Compound  Space group  Case  Functional  Remark  Result
clean (110)-oriented molybdenum surface  -  one impact of a neutral 25 eV H atom, normal incidence, impact line 0.87 Å from a top Mo atom and 0.84 Å from another Mo atom 2.1 Å below the top, slab at 0 K, at peak force on the projectile  r2SCAN+rVV10 on r2SCAN geometries  not checked against measurements; one trajectory, not a mean; leaves out the loss to the electrons, which may be larger  potential energy with respect to the substrate at rest and the projectile at infinite separation 22.10 eV
Ru atom dissolved interstitially in amorphous La$_{2}$Hf$_{2}$O$_{7}$  -  charge state 0, averaged over cells  r2SCAN+rVV10 on r2SCAN geometries  not checked against measurements; a learned potential made the glass  barrier for 10 Å migration out of its deepest site 2.48 eV
cubic La2O3  Ia-3  Si on O's site, with the pure elements as reservoirs  r2SCAN with HSE06 band edges  an unsure finite-size correction; not checked against measurements  midgap formation energy 3.49 eV; lowest-formation-energy charge state at midgap 5 e
dysprosium oxide  Ia-3  Co$_{\mathrm{i}}$ defect, atoms exchanged with reservoirs of the pure elements  rev-vdW-DF2 with HSE06 band edges  a lower state may be missing; the guest's 4f shell is frozen; not checked against measurements  midgap formation energy 2.50 eV; lowest-formation-energy charge state at midgap 1 e
amorphous Ga-Zn oxide (Ga:Zn = 1:5)  -  O atom (bonded to 4 Zn; 3.15 Å from the defect) at an O vacancy (charge 0; the missing O was bonded to 5 Zn; nearest metals Zn at 1.9 Å, Zn at 2.0 Å, Zn at 2.1 Å, Zn at 2.4 Å and Zn at 2.6 Å)  LAK on r2SCAN geometries  such values missed their lab check; a learned potential made the glass  electric quadrupole coupling constant C_Q of the O-17 nucleus -1.07 MHz
La$_{2}$Si$_{2}$O$_{7}$ (amorphous)  -  reaction Si-O + H2 → Si-H + H-O of one molecule with one Si-O bond, at one 1.64 Å bond picked for a low product, with the attacked Si bonded to 4 O, and the leaving O to 1 Si and 2 La at angles of 96° and 108° to the bond, at the transition state  r2SCAN+rVV10  a learned potential made the glass; other bonds change too; the highest of 3 saddles; a higher saddle may lie on the way  ν$_{imag}$ (rest of the glass frozen) 490 1/cm; distance of the departing oxygen atom from the attacked silicon atom 1.65 Å; distance from the molecule-derived attacking H to the attacked Si site 2.93 Å; distance of the transferred hydrogen from the incoming molecule's attacking hydrogen 1.11 Å; distance between the leaving O and the transferred H 1.16 Å
amorphous mixed oxide of indium, gallium and zinc in the atomic proportions 1:1:2  -  O atom (bonded to 1 In and 3 Zn at 2.01 to 2.13 Å), sample 7, generated by quenching, no defect introduced  r2SCAN  such values missed their lab check; a learned potential made the glass  electric quadrupole coupling constant C_Q of the O-17 nucleus -1.85 MHz; asymmetry parameter η of the electric field gradient tensor 0.84
monoclinic zirconia  P2$_{1}$/c  (Si$_{\mathrm{Zr}}$–Ti$_{\mathrm{Zr}}$) defect complex, charge +1, spin 1/2, about C1 symmetry, nucleus: O with 3 Zr at 2.03 to 2.21 Å, 2.79 Å from the atom with the most spin  PBEsol on HSE06 geometries  a lower, rearranged state exists  ¹⁷O isotropic hyperfine coupling constant -3.52 MHz; anisotropic ¹⁷O hyperfine coupling constant b (A∥ = a + 2b) -5.91 MHz; e²qQ/h for ¹⁷O -0.50 MHz; Voronoi spin population of the atom 0.038 electrons
4H-SiC  P63mc  Mg on Si's site next to P on C's site, 4H polytype, charge +2, spin 3/2, on the quasi-cubic site of C and the quasi-cubic site of Si, about C3v symmetry, nucleus: Mg with 4 C at 2.09 to 2.36 Å and 1 P at 2.39 Å, part of the defect, 2.09 Å from the atom with the most spin  HSE06  -  C$_{Q}$(²⁵Mg) 1.48 MHz; η$_{Q}$ 0.00; Voronoi spin population of the atom 0.151 electrons; s-projected spin magnetization within the atom's PAW sphere 0.007 electrons; p contribution to the site's PAW-sphere spin magnetisation 0.041 electrons; d-orbital spin population in the atom's PAW sphere 0.022 electrons
rhombohedral bismuth telluride  R-3m  Si$_{\mathrm{Te}}$ defect, Wyckoff site 6c, coordinated by 3 Bi and 2 Te at an average distance of 3.36 Å, under the growth conditions most favorable for the defect, Δμ_Si = 0 eV and Δμ_Te = -0.45 eV relative to the elements  r2SCAN+rVV10 with HSE06 band edges  not checked against measurements  defect formation energy ΔH$_{D}$,q (q = -2, E$_{F}$ = E$_{V}$) 2.86 eV; midgap formation energy 2.02 eV
interstitial O near the interface of orthorhombic HfO2(100) on amorphous SiO2  -  1.2 Å into the amorphous SiO2 from interface 1, bonded to 2 O at charge +2, bonded to 1 Hf + 1 Si at charge -2  TASK  one site in one model; includes a wider rearrangement of the stack; the defect moves or rebonds away from this site; its depth differs with its charge; the same calculation in HSE06 missed its lab check  effective correlation energy U_eff at charge state +1 1.78 eV; effective correlation energy U_eff at charge state 0 0.22 eV
zincblende gallium arsenide  F-43m  Cl$_{\mathrm{As}}$ defect, total magnetization (μB): 0 for q = +2, 1 for q = +1  DD-r2SCAN + one-dimensional multiphonon theory with HSE06 coupling  one charge is never the lowest (negative U); from an extrapolated curve; near or past the s-wave limit, so it only shows fast capture; such values missed their lab check badly, and real capture can be far faster  direct multiphonon-emission cross section for conduction-band electron capture at 300 K, q = +2 2.6e-12 cm²
regular Si-Si bond with added H and F near the interface of SiO2 on Si(001) (model 3)  -  located in Si, interface 1 at a distance of 1.6 Å  r2SCAN  one site in one model; one charge is only metastable; the defect moves or rebonds away from this site; its depth differs with its charge; the same calculation in HSE06 missed its lab check  defect level (+1/0) above E$_{V}$ of silicon -0.54 eV
(Na, Y)-codoped ZnO in the rocksalt structure (25% and 25% of cation sites, respectively)  -  fully relaxed, single Zn$_{24}$Na$_{12}$Y$_{12}$O$_{48}$ SQS  HSE06 on r2SCAN+rVV10 geometries  this method missed its lab check  theoretical band-gap energy (counting any defect levels) 3.80 eV
reaction AlH(Cp)* → AlH* + (Cp)* on Al-terminated NiAl(100)  -  -  r2SCAN+rVV10//rev-vdW-DF2  this method puts whole depositions too far uphill; an adsorbate's ring lies on the surface, and has nearly left its metal  reaction energy E$_{rxn}$, non-interacting separate adsorbates -0.66 eV
the reaction Cu(dmap)2* + H* → Cu(dmap)* + Hdmap* on Al-terminated θ-CuAl2(001)  -  Hdmap: 1-dimethylamino-2-propanol, dmap: 1-dimethylamino-2-propoxide  optB88-vdW//rev-vdW-DF2  this method puts whole depositions too far uphill; a bond is so stretched that an adsorbate may be little more than its pieces  reaction energy E$_{rxn}$, non-interacting separate adsorbates 0.46 eV
non-crystalline HfO$_{2}$ carrying 6.7 fluorine atoms per nm² of surface  -  Cl atom (bonded to B) of intact adsorbed BCl3, coverage 0.84 × 10¹⁴ cm⁻²  HSE06 ΔSCF on r2SCAN+rVV10 geometries  its lab check passed, but had no case like this; one small patch, and a learned potential made the glass; the surface is metastable, as it has a lower form  E$_{B}$(Cl 2p3/2) (adsorbate-free surface E$_{vac}$ = 0, calibrated to one experimental line) 204.56 eV
fluorine-modified α-Al$_{2}$O$_{3}$(1-102) (4.1 O/nm² of the bare surface replaced, each by 2 F)  -  cell area 1.22 nm²  r2SCAN+rVV10  a rebuilt layer, which a real surface needn't reach  mean Bader charge before the modification, lifted surface Al bonded to 3 F of the added atoms 2.58 e; mean Bader charge of lifted surface Al bonded to 3 F from the added atoms, after modification 2.62 e
zinc-blende SiGe  F-43m  interstitial vanadium (V, which isn't a vacancy), an ordered alloy, charge 0, spin 1/2, about C3v symmetry, nucleus: V with 4 Si at 2.42 to 2.53 Å and 6 Ge at 2.78 to 2.85 Å, part of the defect and with the most spin  DD-PBE0 on HSE06 geometries  transition-metal guests' couplings missed their lab check; the ground state is unsure; the orbital term is left out, and may be large  isotropic part of the ⁵¹V A tensor -68.9 MHz; dipolar ⁵¹V hyperfine coupling T (A∥ = a$_{iso}$ + 2T) 36.6 MHz
hexagonal gallium nitride  -  (Sn$_{\mathrm{Ga}}$–H$_{\mathrm{i}}$) defect complex, charge +1, spin 1/2, about Cs symmetry, nucleus: H with 1 N at 1.03 Å, part of the defect, 3.57 Å from the atom with the most spin  PBEsol on HSE06 geometries  this charge is never the stable one  A$_{iso}$(¹H) 122 MHz; ¹H dipolar hyperfine coupling T (A∥ = a$_{iso}$ + 2T) 3.42 MHz; Voronoi spin population of the atom 0.051 electrons
bare (111)-oriented iridium surface  -  surface Ir atom (bonded to 9 Ir, and to 2 C of the adsorbate; 0.2 Å above the adsorbate-free surface's top heavy atom; one of 2 alike) beside reacted MgCp2 (split into C5H5Mg (on Ir) and C5H5 (on Ir)), coverage 0.98 × 10¹⁴ cm⁻²  r2SCAN+rVV10  other products may be lower  Ir-Ir bond length (min) 2.71 Å; largest bonded Ir–Ir distance 2.82 Å; d$_{min}$(Ir_surf–C_ads) 2.19 Å; max. Ir-C bond length (substrate-adsorbate) 2.21 Å
the reaction TiCl4* → TiCl3* + Cl* on Al-terminated Al3Ti(110) precovered with 3.6 CH3CH(CH2)CH3 per nm²  -  1.4 nm² cell  RPBE//rev-vdW-DF2  the layer rearranges into a higher form than its reference, and a lower one may exist; getting through the layer probably has a higher barrier; the reactant is unbound in this method, so this means little  E$_{a}$ from the adsorbed reactant 2.44 eV
Ga dangling-bond site backed by three N and substituted with Ge, near the interface of Si$_{3}$N$_{4}$ on the polar orientations of GaN  -  in the GaN, 0.6 Å away from interface 1 with Si$_{3}$N$_{4}$, gallium face (0001)  HISS  one site in one model; a hybrid's energy for a metal is a doubtful reference; not checked against measurements  passivation reaction energy (negative if exothermic) exchanging atoms with Ge and α-Ga (Fermi level at mid-gap of GaN) 1.22 eV
CH$_{3}$CH$_{2}$OH(ads) → CH$_{3}$CHOH(ads) + H(ads) on Ru(0001) at a Cl precoverage of 5.9 nm⁻²  -  A = 1.02 nm²  optB88-vdW//rev-vdW-DF2  the same calculation in rev-vdW-DF2 missed its lab check on clean surfaces' barriers  E$_{a}$ from the adsorbed reactant 1.03 eV; reverse barrier height, E$_{b}$,rev, from products at infinite separation on the surface 0.63 eV; difference in gas-referenced transition-state energy between the covered and clean surfaces (covered − clean) 0.04 eV